[r²SCAN+D3(BJ)-ATM] Ti₂Ta₂Ru₃Cu (R3m), (112̄0) slab, 10.9 Å thick layer: workfunction = 4.49 eV